HSE06-D3(BJ)//r²SCAN+rVV10 run on clean (110) face of InAs, reaction InCl(g) → InCl* (adsorption of a growth species), 1.57 nm² cell (remark: not checked against measurements) finished: adsorption energy E_ads (negative if bound) = -1.68 eV
rev-vdW-DF2 run on atomic P on the Ir(100) surface, 1.7 P atoms/nm², most stable site (remark: this method missed its lab check on pure metals; the real surface reconstructs, unlike this one; not fully relaxed) finished: E_ads(P) vs. PH3(g) − 3/2 H2(g) (exothermic if < 0) = -3.12 eV
BEEF-vdW on rescaled rev-vdW-DF2 geometries run on atomic boron on Cu(110), 1.8 B atoms/nm², most stable site (remark: the same calculation in rev-vdW-DF2 missed its lab check on pure metals) finished: E_ads(B) vs. BH3(g) − 3/2 H2(g) (exothermic if < 0) = 0.43 eV
RPBE//r²SCAN+rVV10 run on AlN(000-1) under H coverage, reaction AlCH3(g) → AlCH3* (adsorption of a growth species), H on three top atoms in four, 1.00 nm² cell (remark: not checked against measurements; includes a rearrangement of the surface) finished: adsorption energy (negative if bound) = -0.83 eV
RPBE on rescaled rev-vdW-DF2 geometries run on atomic nitrogen on Mo(100), 1.3 N atoms/nm², most stable site (remark: the same calculation in rev-vdW-DF2 missed its lab check on pure metals; run without spin, though it may be magnetic) finished: E_ads(N) vs. NH3(g) − 3/2 H2(g) (exothermic if < 0) = -1.08 eV
RPBE-D3(0) on r²SCAN+rVV10 geometries run on one HF molecule on a suspended h-BN monolayer with an H-passivated 13-atom hole (three rings sharing one B), one H on each of its 9 rim atoms (remark: r2SCAN+rVV10 missed its lab check on the few such cases measured) finished: adsorption energy at the physisorption minimum (negative for binding) = -0.320 eV
r²SCAN+rVV10 run on clean GaAs(001)-c(4×4)α surface, reaction P2(g) → P2* (adsorption of a growth species), 1.28 nm² cell (remark: not checked against measurements) finished: adsorption energy E_ads (negative if bound) = -1.22 eV
rev-vdW-DF2 on r²SCAN+rVV10 geometries run on one Kr atom on free-standing graphene with a 16-atom hole (four rings, fused as in pyrene) whose 10 rim atoms are replaced by O (remark: r2SCAN+rVV10 missed its lab check on the few such cases measured) finished: adsorption energy at the physisorption minimum (negative for binding) = -0.105 eV
rev-vdW-DF2 on r²SCAN+rVV10 geometries run on one Xe atom on freestanding graphene perforated by a six-carbon, single-hexagon pore (remark: r2SCAN+rVV10 missed its lab check on the few such cases measured) finished: adsorption energy at the physisorption minimum (negative for binding) = -0.168 eV
HSE06-D3(BJ) on r²SCAN+rVV10 geometries run on one CH4 molecule on free-standing graphene with a hexavacancy formed by removing one six-membered ring (remark: r2SCAN+rVV10 missed its lab check on the few such cases measured; the molecule can also react with the sheet) finished: adsorption energy at the physisorption minimum (negative for binding) = -0.154 eV
BEEF-vdW on rescaled rev-vdW-DF2 geometries run on S adsorbed on Si-terminated Mo3Si(110), 1.5 S atoms/nm², most stable site (remark: the same calculation in rev-vdW-DF2 missed its lab check on pure metals) finished: S adsorption energy E_ads referenced to gas-phase H2S minus H2 (negative values are exothermic) = -1.69 eV
r²SCAN+rVV10 run on one N2 molecule on freestanding 1H-MoS2 monolayer with a Mo-centred vacancy complex that removes all six bonded S (remark: r2SCAN+rVV10 missed its lab check on the few such cases measured; the molecule can also react with the sheet) finished: adsorption energy at the physisorption minimum (negative for binding) = -0.133 eV